Computed values

W(110) (clean surface), reaction AlEt3 → C6H14Al* + H* (by C-H scission; AlEt3 = triethylaluminium), cell footprint 1.13 nm² by RPBE//r2SCAN+rVV10 (remark: not checked against measurements) → reaction energy with the products still adsorbed, referenced to the separated reactants -0.87 eV
fluorinated α-Al2O3(0001), with 15.3 bridging F per nm², recoil ejection of F from the surface, one trajectory with 9.357 eV imparted along the outward normal to the topmost atom, F, held to the surface by 2 F-Al bonds, 1.37 nm² surface cell at 0 K by r2SCAN molecular dynamics → peak pull-back force F_max(F) 4.12 eV/Å, outward normal displacement of F at peak force 0.80 angstrom, trajectory angle to the surface normal upon detachment of the fluorine 22 deg, parallel kinetic energy E∥ of F on clearing the surface 0.17 eV, kinetic energy Ek of the slab as the fluorine atom comes free of the surface 0.36 eV, Δr_max of the slab atoms as the ejected F comes clear 0.25 angstrom